Simulation summary

1. indium gallium zinc oxide in R3m, point defect Be_In, ordered structure, charge state -1, off-center Be: PBEsol (remark: its small supercell probably lowers the symmetry) length of each of the 3 shortest Be–O contacts, counting neighbors of Be and of its unrelaxed position 1.65 Å, spring constant for stretching between beryllium and each of the 3 closest oxygen atoms adjacent to it or to its initial position 5.0 eV/Å², interatomic distance between Be and the 4th through 6th closest of the oxygen atoms adjacent to it or to its unrelaxed position 2.82 Å, longitudinal spring constant between beryllium and its 4th through 6th nearest oxygen atoms among the neighbors of its relaxed and initial positions -1.3 eV/Å²
2. beta-Ga2O3 in C2/m, Be on Ga's site, tetrahedral Ga site, charge -1: HSE06 separation between the beryllium atom and each of its 2 nearest oxygen atoms 1.66 Å, radial force constant k_r between Be and each of its 2 nearest O neighbours 4.1 eV/Å², separation between beryllium and its 3rd closest neighbouring oxygen atom 1.68 Å, Be–O bond-stretching force constant k (3rd closest O atom) 3.2 eV/Å², d(Be–O) for the 4th nearest O atom 1.84 Å, bond-stretching force constant k between Be and its 4th closest O atom -1.8 eV/Å²
3. alpha-aluminum oxide, point defect Be_Al, q = +3, with off-site relaxation of the beryllium atom: HSE06 beryllium–oxygen separation for the 4th closest O in the combined coordination environment of Be and its unrelaxed site 1.71 Å, Be–O stretching force constant for the 4th nearest O among the neighbors of Be and of its initial site 4.5 eV/Å², beryllium–oxygen separation for the 5th closest O in the combined coordination environment of Be and its unrelaxed site 2.42 Å, Be–O stretching force constant for the 5th nearest O among the neighbors of Be and of its initial site 1.2 eV/Å², beryllium–oxygen separation for the 6th closest O in the combined coordination environment of Be and its unrelaxed site 2.51 Å, Be–O stretching force constant for the 6th nearest O among the neighbors of Be and of its initial site 1.0 eV/Å²